Calculated properties

GGA-PBEsol predicts that In2SSe2 in Cc (remark: doubtful) has a mean clamped-ion dielectric constant of 7.463 and a zero-frequency electronic refractive index (directional average) of 2.732.
LDA predicts that tetragonal Ag3Nb in P4/nmm, No. 129 (-1.5% strain applied along the [001] axis) has a near-Fermi-level density of states (DOS, window half-width ≈ 0.2 eV) of 0.426 states/eV per atom, a strain energy E_s of 1.477 meV atom⁻¹ and a uniaxial tensile stress (negative in compression) of -1.935 GPa.
r²SCAN predicts that rhombohedral SnIn3Cu8 in R3m, No. 160 has an atomic volume of 15 Å³/atom.
r²SCAN gives orthorhombic Sn2Al2AgLiSe8 in Imm2, No. 44 (+1% strain applied along the [001] axis) a median energy of optical excitations of 4.688 eV, a strain energy E_s of 0.267 meV atom⁻¹ and a uniaxial tensile stress (negative in compression) of 0.382 GPa.
N12 predicts that In4ZrTe4 in P-1 has an E_f of -0.3 eV per atom.
LDA gives tetragonal CSe2 (carbon diselenide) in P4_2/mnm, No. 136 (at 4 GPa) (remark: without LO-TO splitting) a highest optical phonon frequency at Γ of 1298 cm⁻¹.
PET-OMAD-S (machine-learned potential) gives NiAs-type SnIr (-1.5% isotropic strain within the (11-20) plane) a strain energy E_s of 4.775 meV atom⁻¹ and a mean biaxial stress (tension positive) of -2.809 GPa.
r²SCAN predicts that rhombohedral GaAl6P4As3 in R3m, No. 160 (+0.8% isotropic strain within the (0001) plane) has an atomic volume of 22 Å³/atom.
r²SCAN gives triclinic ZrHf5Se8 in P1, No. 1 (under uniaxial strain of +1% in the [001] direction, other dimensions fixed) an average distance from each atom to its closest neighbor of 2.676 Å, a shortest Se nearest-neighbour distance of 2.642 Å and a longest Se–X distance (X = first-shell neighbor) of 2.929 Å.
HSE predicts that orthorhombic Al5As4Sb in Imm2, No. 44 (+1.2% isotropic strain within the (001) plane) has a unit-cell edge length a of 4.130 Å, a cell parameter along the b axis of 20.67 Å, a lattice constant c of 5.702 Å, a theoretical density of 3.795 g/cm3, an average distance from each atom to its closest neighbor of 2.487 Å and a shortest Al nearest-neighbour distance of 2.466 Å.
PET-OMAD-S (machine-learned potential) predicts that tetragonal GeSiO4 in I4_1md, No. 109 (+3% biaxial strain in (001), no Poisson relaxation) has a strain energy E_s of 21.68 meV atom⁻¹ and a mean biaxial stress (tension positive) of 12.18 GPa.
r2SCAN+D3(BJ) gives trigonal LaGeTe3 in P-31m, No. 162 a theoretical density of 5.347 g/cm3, an average distance from each atom to its closest neighbor of 2.694 Å, a unit-cell edge length a of 7.618 Å, a lattice constant c of 7.345 Å and a mean distance d_avg of the 4 nearest atoms from the Ge site of 2.554 Å.
r²SCAN gives triclinic HgCdMg4S6 in P1, No. 1 an average electron effective mass of 0.27 m_e.
PET-OMAD-S (machine-learned potential) gives trigonal Cs6OTe2 in P-3m1, No. 164 (at 0.5 GPa) an atomic volume of 39 Å³/atom.
r2SCAN+rVV10 gives trigonal Al2MoTi3 in P-3m1, No. 164 (remark: doubtful: the average over energy may be far from the value at the Fermi level itself, and can even change the other way) a near-Fermi-level density of states (DOS, window half-width ≈ 0.2 eV) of 0.397 states/eV per atom.
HSE06+D3(BJ) predicts that C6H4ClNO in P21 (at 1.5 GPa) has an atomic volume of 10 Å³/atom.
r²SCAN gives orthorhombic TaGaPb4O8 in Cmmm, No. 65 (at 2 GPa) a hole effective mass m_h* harmonically averaged over directions of 0.537 m_e.
LDA predicts that orthorhombic Cl (elemental chlorine) in Cmce, No. 64 (under uniaxial strain of +2.25% in the [100] direction, other dimensions fixed) has an average electron effective mass of 1.95 m_e.
GGA-PBEsol gives orthorhombic SnZrBa2S6 in Pmn2_1, No. 31 (remark: doubtful) an average electron effective mass of 0.30 m_e.
mBEEF gives tetragonal PtScNS in P4/mmm, No. 123 an atomic volume of 14 Å³/atom.
HSE gives rhombohedral Sn7S2Se2Te3 in R-3m, No. 166 (+2.4% isotropic strain within the (0001) plane) a computed E_gap of 0.0 eV.
r²SCAN predicts that Y6Rh2Al5InGe4 in Amm2 has an atomic volume of 20 Å³/atom.
GGA-PBEsol predicts that Mg5ZnS2Te4 in P3m1 has a C13 of 28.48 GPa, a C33 of 75.47 GPa, a C44 of 10.58 GPa, a Poisson's ratio from the Hill-averaged bulk and shear moduli of 0.351, a longitudinal wave speed c_L in a polycrystal of 4.109 km s⁻¹ and a polycrystalline transverse sound velocity of 1.971 km s⁻¹.
r²SCAN predicts that trigonal Bi2MnO6 in P-31m, No. 162 (remark: not the ground state) has a computed E_gap of 0.0 eV.